Within r2SCAN, a (211) slab of Ca4Rh7As6 (No. 229) is found to have a work function φ of 3.56 eV. A (2-1-13) slab of Pt8Zn (No. 148) was studied in r2SCAN, where its work function φ equals 5.61 eV. Within r2SCAN, a (021) slab of LiCaCuSi (No. 59) is found to have a work function φ of 3.19 eV. The (110) surface of Gd2RhAg (P4/mmm) was studied in r2SCAN, where its work function φ equals 3.22 eV.